DFT results

| crystal | space group | method | result |
|---|---|---|---|
| FeIr | I4_1/amd | r2SCAN meta-GGA | Fe quadrupolar asymmetry parameter ηQ 0.46; main component Vzz of the EFG tensor at Ir -6.57 ×10²¹ V/m²; Ir quadrupolar asymmetry parameter ηQ 0.55; magnitude of CQ(Ir) 130 MHz; frequency of the uppermost Ir NQR line 68.1 MHz |
| VIr2Pd | Ama2 | r2SCAN meta-GGA | Pd quadrupolar asymmetry parameter ηQ 0.24 |
| Ni2PtSb | P4/mmm | r2SCAN meta-GGA | Sb quadrupolar asymmetry parameter ηQ 0.28 |
| NaCu2(SeO4)2(OH)2 | C2/m | r2SCAN meta-GGA | Cu quadrupolar asymmetry parameter ηQ 0.10 |
| Ni2RuIr2 | Immm | r2SCAN meta-GGA | Ru quadrupolar asymmetry parameter ηQ 0.11 |
| Y12Ni6Ag | Im-3 | r2SCAN meta-GGA | Y quadrupolar asymmetry parameter ηQ 0.03 |
| Rb2BiAuCl6 | P1 | r2SCAN+rVV10 | Bi quadrupolar asymmetry parameter ηQ 0.69; main component Vzz of the EFG tensor at Au -37.4 ×10²¹ V/m²; Au quadrupolar asymmetry parameter ηQ 0.15 |
| Mg2Pt5ZnSi2 | P4/mbm | r2SCAN meta-GGA | Si quadrupolar asymmetry parameter ηQ 0.23 |
| La2NiIr4As3 | P-4m2 | r2SCAN meta-GGA | La quadrupolar asymmetry parameter ηQ 0.26 |
| La3Mg3Pt2Cu | P-62m | r2SCAN meta-GGA | La quadrupolar asymmetry parameter ηQ 0.15 |
| Fe2CoPt9 | P4/mmm | r2SCAN meta-GGA | Co quadrupolar asymmetry parameter ηQ 0.33 |
| NiAu5In4 | C2/m | r2SCAN meta-GGA | Ni quadrupolar asymmetry parameter ηQ 0.32 |